{"formula": "tetragonal SnCd2SiP4", "sg": "I-4", "case": "Ag at the Cd position (Ag(Cd))", "xc": "r²SCAN, against HSE06's band edges", "acceptor ionization energy [eV]": 0.63, "deepest defect energy level (above the VBM or below the CBM, whichever is closer) [eV]": 0.63}
{"formula": "CsNd2CuSe4", "sg": "Cmcm", "case": "(130) surface", "xc": "r2SCAN", "remark": "may be polar", "surface energy per unit area [J m⁻²]": 0.67}
{"formula": "L21 InZrPd2", "xc": "r2SCAN", "ρ [g/cm3]": 9.76, "E_coh per atom [eV/atom]": 4.82, "electronic DOS g(E_F) [per eV per atom]": 0.655}
{"formula": "Cs2HoF5", "sg": "Pnma", "case": "(101) surface", "xc": "r²SCAN+rVV10", "remark": "4f levels left out", "depth of the valence band maximum below the vacuum level in semilocal DFT [eV]": 6.90, "semilocal EA [eV]": -0.48}
{"formula": "monoclinic Ni3LiO4", "sg": "C2/m", "xc": "r²SCAN+U+rVV10", "volume per atom [A^3/atom]": 8.7}
{"formula": "Sr6Rh5O15", "sg": "R32", "xc": "r2SCAN", "maximum on-site magnetic moment [Bohr magnetons]": 0.49, "μ_0M [T]": 0.00, "magnetic energy difference ΔE = E_other − E_FM (lowest-energy other order) [meV per magnetic atom]": -9}
{"formula": "Ca5Si2O8(SO4)", "sg": "Pnma", "xc": "r2SCAN", "modulus of rigidity (G) [GPa]": 41, "Young modulus [GPa]": 104}
{"formula": "cubic Ga4SbAs3", "sg": "P-43m", "xc": "r²SCAN+rVV10", "ρ [g/cm3]": 5.41, "E_compound − E_competing phases [meV per atom]": 29, "E_coh per atom [eV/atom]": 3.36}